We ran optB88-vdW//r2SCAN+rVV10 on butanethiol adsorbed on bare cubic TaN(100), distorted (1.54 nm² cell) (remark: not checked against measurements; a structure isn't fully relaxed; its electronic state is in doubt; the ideal slab's distortion is peculiar to this cell) and found that its E_ads of the molecule (negative = bound) is -1.32 eV.

When MoOCl4 adsorbed on W(110) surface covered by half a monolayer of oxygen on triply coordinated sites in a (2×1) pattern (surface cell area 1.13 nm²) is calculated with optB88-vdW//r2SCAN+rVV10 (remark: not checked against measurements; a structure isn't fully relaxed; includes a rearrangement of the surface), the E_ads of the molecule (negative = bound) is -2.37 eV.

We ran rev-vdW-DF2//r2SCAN+rVV10 on trimethylgallium adsorbed on a full inhibitor layer of (dimethylamino)trimethylsilane (bound by SiMe3(NMe2) + H* → SiC3H9* + C2H7N; 2.8 per nm²) on amorphous SiO2 with 4.1 OH per 100 Å² of surface (surface cell area 1.45 nm²) (remark: not checked against measurements; one patch of a glass that a learned potential made; the slab has a lower form) and found that its E_ads of the molecule (negative = bound) is -0.40 eV.

We ran rev-vdW-DF2//r2SCAN+rVV10 on Si2Cl6 adsorbed on a full inhibitor layer of butanethiol (bound by BuSH → C4H9S* + ½ H2; 5.6 per nm²) on bare TiN(100) (1.78 nm² cell) (remark: not checked against measurements; the reference layer relaxed to a lower form) and found that its E_ads of the molecule (negative = bound) is -0.33 eV.

We ran optB88-vdW//r2SCAN+rVV10 on H2O adsorbed on a full inhibitor layer of 3-hexyne (bound by hexyne → C6H9* + H*; 2.6 per nm²) on clean TiSi2(001) with the C54 structure (surface cell area 1.57 nm²) (remark: r2SCAN+rVV10 missed its lab check on layers' densities and losses; the slab has a lower form) and found that its E_ads of the molecule (negative = bound) is -0.26 eV.

We ran optB88-vdW//r2SCAN+rVV10 on (benzene)(1,3-cyclohexadiene)ruthenium adsorbed on a full inhibitor layer of butanethiol (bound by BuSH → C4H9S* + ½ H2; 6.1 per nm²) on clean (111) surface of copper (surface cell area 1.48 nm²) (remark: not checked against measurements) and found that its E_ads of the molecule (negative = bound) is -0.54 eV.

We ran r2SCAN+rVV10 on tetrakis(dimethylamido)hafnium adsorbed on a full inhibitor layer of 1-hexyne (bound by BuCCH + OH* → C6H9* + H2O; 5.0 per nm²), less one molecule per cell, on amorphous HfO2 with 6.7 OH per 100 Å² of surface (surface cell area 1.19 nm²) (remark: not checked against measurements; one patch of a glass that a learned potential made) and found that its E_ads of the molecule (negative = bound) is -0.83 eV.

When bis(ethylcyclopentadienyl)ruthenium adsorbed on a full inhibitor layer of butyl(dimethylamino)dimethylsilane (bound by SiMe2(nBu)(NMe2) → SiC8H20N* + ½ H2; 1.9 per nm²), less one molecule per cell, on clean (0001) surface of ruthenium (surface cell area 1.57 nm²) is calculated with optB88-vdW//r2SCAN+rVV10 (remark: not checked against measurements; the inhibitors move aside, over an unknown barrier), the E_ads of the molecule (negative = bound) is -1.01 eV.

We ran optB88-vdW//r2SCAN+rVV10 on HfCl4 adsorbed on a full inhibitor layer of butylphosphonic acid (bound by BuPO3H2 → PC4H10O3* + ½ H2; 4.8 per nm²), less one molecule per cell, on clean (111) surface of platinum (surface cell area 1.67 nm²) (remark: not checked against measurements; includes a rearrangement of the surface; the reference layer relaxed to a lower form) and found that its E_ads of the molecule (negative = bound) is -2.34 eV.

When bis(cyclopentadienyl)ruthenium adsorbed on amorphous MoO3 with 4.1 × 10¹⁴ OH/cm² (model of Mo native oxide) (surface cell area 1.46 nm²) is calculated with optB88-vdW//r2SCAN+rVV10 (remark: not checked against measurements; a structure isn't fully relaxed; an electron probably moves on adsorption; its electronic state is in doubt; one patch of a glass that a learned potential made; the adsorbed molecule is an ion), the E_ads of the molecule (negative = bound) is -1.19 eV.